DFT results

r2SCAN with spin-orbit coupling run on KTlPb2S3 [Pm] finished: Rashba coefficient of the conduction edge in r2SCAN = 0.32 eV Å, share of the conduction edge's spins on one axis in r2SCAN = 83 %, overall share of the conduction edge's spins on one axis in r2SCAN = 83 %, valley splitting of the valence edge in r2SCAN = 0.000 meV
r²SCAN run on HgPt3O6 [Cmmm] finished: volume = 11.9 Å³/atom
r2SCAN+rVV10 run on CsAgCdTe2 [I-4m2] finished: volume = 33.1 Å³/atom
r²SCAN run on B19 MoRh finished: net moment = 0.00 μB/atom
HSE run on Ba2HfTiS6 [Cm] finished: computed least direct gap = 0.89 eV
r²SCAN run on manganotapiolite (manganese(II) tantalate) finished: density = 8.05 g/cm³, energy above competing phases = 8 meV/atom, cohesive energy = 6.91 eV/atom; vs measured: MnTa2O6 (manganotantalite, Pbcn): density = 8.003 g/cm³ (given as specific gravity)
r²SCAN run on half-Heusler titanium cobalt antimonide [F-43m] finished: density = 7.57 g/cm³, energy above competing phases = -280 meV/atom, cohesive energy = 4.64 eV/atom
r²SCAN run on Y2Nb3Si4 [P21/c] finished: density = 5.82 g/cm³, energy above competing phases = -67 meV/atom, cohesive energy = 6.00 eV/atom, states at Fermi level = 0.47 per eV per atom